Calculated properties

an intermediate of the gas-phase addition WO2Cl2 + HCHO → W(HCOO)(OH)Cl2, singlet, whose only reacting bonds are the old H-C and the new C-O by r2SCAN-D4//ωB97X-D3(BJ) (remark: not checked against measurements; strong spin-orbit coupling is left out) => enthalpy at 298 K relative to the separated reactants -44.3 kJ/mol
amorphous In-Ga-Zn oxide (In:Ga:Zn = 1:3:2), O atom (neighbours Ga at 1.81 Å (which has 4 O), Zn at 1.96 Å (4 O), In at 2.11 Å (5 O)), defect-free, quenched sample 2, 1 eV broadening, energy scale calibrated to ZnO's measured peak by r2SCAN with a full core hole (remark: not checked against measurements; a learned potential made the glass) => peak cross-section of the O K-edge absorption (1st of 3 peaks) 0.77 Mb, peak cross-section of the O K-edge absorption (2nd of 3 peaks) 0.81 Mb, peak cross-section of the O K-edge absorption (3rd of 3 peaks) 0.95 Mb
the gas-phase protolysis Ru(EtCp)(dmpd) + HI → Ru(EtCp)I + Hdmpd, Hdmpd: 2,4-dimethyl-1,3-pentadiene, dmpd: 2,4-dimethylpentadienyl by PBE0-D3(BJ)//ωB97X-D3(BJ) (remark: the same calculation in ωB97M-V missed its lab check on activation energies; a far lower saddle may exist) => transition-state enthalpy at 298 K (relative to the separated reactants, singlet path, step 1 of 2) -19.2 kJ/mol
beta-gallia (#12), Co_Ga defect, oct. Ga site, uncharged, defect conc. 1E20/cm³, direction-averaged by PBEsol (partly with r2SCAN force constants) + T-matrix and Boltzmann transport (remark: the same calculation in r2SCAN missed its lab check) => lattice thermal conductivity at 200 K 26.7 W/(m K), lattice thermal conductivity at 400 K 11.8 W/(m K), lattice thermal conductivity at 600 K 7.67 W/(m K)